Calculated properties

formula, system, functional, remark, thermochemical reaction threshold ΔE(0 K) [eV]
the gas-phase dissociative electron attachment e⁻ + GeMe3(NCO) → GeMe3 + NCO⁻, -, B2GP-PLYP-D3(BJ)//ωB97X-D3(BJ), not checked against measurements, 1.09
the gas-phase dissociative ionization e⁻ + V(NH2)2 → V(NH2)⁺ + NH2 + 2 e⁻, -, B2GP-PLYP-D3(BJ)//ωB97X-D3(BJ), not checked against measurements, 10.24
electron-impact ion-pair formation from gas-phase HfCl2Br2 giving HfCl2Br⁺ and Br⁻, -, B2GP-PLYP-D3(BJ)//ωB97X-D3(BJ), not checked against measurements, 9.05
dissociative electron attachment to gas-phase Nb(NH2)5 producing Nb(NH2)4⁻ and NH2, -, r2SCAN-D4//ωB97X-D3(BJ), not checked against measurements; a ground state's spin is unsure, 3.15
gas-phase dissociative ionization e⁻ + Si(OH)2(OEt)2 → Si(OH)(OEt)2 + OH⁺ + 2 e⁻, -, PBE0-D3(BJ)//ωB97X-D3(BJ), not checked against measurements, 18.59
the gas-phase dissociative electron attachment e⁻ + SOF2 → SOF + F⁻, -, ωB97M-V//ωB97X-D3(BJ), not checked against measurements, 0.68
H-atom loss on electron ionization of gaseous WH2Cl4 (products: WHCl4⁺ + H + 2 e⁻), -, r2SCAN-D4//ωB97X-D3(BJ), not checked against measurements, 9.99
the gas-phase dissociative ionization e⁻ + AlH3(NHMe2) → AlH2(NHMe2)⁺ + H + 2 e⁻, -, CCSD(T)//ωB97X-D3(BJ), not checked against measurements, 9.05
the gas-phase dissociative ionization e⁻ + GeMeEt → GeMe + C2H5⁺ + 2 e⁻, -, CCSD(T)//ωB97X-D3(BJ), not checked against measurements, 10.69
reaction Mo(CO)3(PH3)(g) + e⁻ → Mo(CO)2(PH3)⁻(g) + CO⁺(g) + e⁻, -, r2SCAN-D4//ωB97X-D3(BJ), not checked against measurements, 14.92
gas-phase dissociative ionization e⁻ + Mo(NtBu)2(OH)2 → Mo(NtBu)2(OH)⁺ + OH + 2 e⁻, -, r2SCAN-D4//ωB97X-D3(BJ), not checked against measurements, 11.28
the gas-phase dissociative electron attachment e⁻ + Al(OiPr)3 → Al(OiPr)2 + OiPr⁻, -, B2GP-PLYP-D3(BJ)//ωB97X-D3(BJ), not checked against measurements, 3.26
reaction SnF2Cl(g) + e⁻ → SnFCl(g) + F⁻(g), -, r2SCAN-D4//ωB97X-D3(BJ), not checked against measurements, -0.35
the gas-phase dissociative ionization e⁻ + SeCl2 → SeCl⁺ + Cl + 2 e⁻, -, PBE0-D3(BJ)//ωB97X-D3(BJ), not checked against measurements, 11.79
the gas-phase dissociative electron attachment e⁻ + SnMe3(NMe2) → SnMe2(NMe2)⁻ + CH3, -, ωB97M-V//ωB97X-D3(BJ), not checked against measurements, 1.12
the gas-phase dissociative electron attachment e⁻ + HfCl(OH) → HfCl⁻ + OH, -, r2SCAN-D4//ωB97X-D3(BJ), not checked against measurements; the spin-orbit correction may lower a closed shell slightly too much, 5.19
electron-induced loss of a singly charged oxygen cation from gas-phase SeO2Br leaving neutral SeOBr and 2 free electrons, -, r2SCAN-D4//ωB97X-D3(BJ), not checked against measurements, 16.38
gas-phase dissociative ionization e⁻ + BMe2(OiPr) → BMe(OiPr) + CH3⁺ + 2 e⁻, -, r2SCAN-D4//ωB97X-D3(BJ), not checked against measurements, 14.16
gas-phase dissociative electron attachment e⁻ + As2 → As⁻ + As, parent molecule: diarsenic, r2SCAN-D4//ωB97X-D3(BJ), not checked against measurements, 3.00
the gas-phase dissociative electron attachment e⁻ + InMe(SiH3) → InMe + SiH3⁻, -, PBE0-D3(BJ)//ωB97X-D3(BJ), not checked against measurements, -0.17
the gas-phase dissociative ionization e⁻ + GaHMe2 → GaHMe + CH3⁺ + 2 e⁻, -, B2GP-PLYP-D3(BJ)//ωB97X-D3(BJ), not checked against measurements, 12.96
gas-phase dissociative ionization e⁻ + AlMe2(OSiH3) → AlMe(OSiH3) + CH3⁺ + 2 e⁻, -, PBE0-D3(BJ)//ωB97X-D3(BJ), not checked against measurements, 13.37
the gas-phase dissociative ionization e⁻ + VCl2 → VCl + Cl⁺ + 2 e⁻, -, CCSD(T)//ωB97X-D3(BJ), not checked against measurements, 17.89
the gas-phase dissociative electron attachment e⁻ + GaCl(NH2) → Ga(NH2) + Cl⁻, -, PBE0-D3(BJ)//ωB97X-D3(BJ), not checked against measurements, -1.00